Computed values

Formula, Symmetry, Case, Method, Result
IrMg2Ca, #63, -, HSE12s, calculated VBM–CBM gap 0.00 eV
GaZnRuIr, #216, +2% equibiaxial strain in (110), DFT-r2SCAN, density of states N(E) averaged over approximately E_F ± 0.2 eV 0.903 states/eV per atom; mean magnitude of the group velocity on the Fermi surface 4.490 10⁵ m/s; E(ε) − E(0) 12.27 meV per atom; average in-plane stress (σ_xx + σ_yy)/2 (tensile > 0) 7.055 GPa
Al4SiC4, P63mc, -2% uniaxial strain along [0001], DFT-PBEsol, E(ε) − E(0) 5.470 meV per atom; uniaxial normal stress (compression negative) -7.812 GPa
Co2Cr, #63, -, DFT-HSE06, calculated VBM–CBM gap 0.00 eV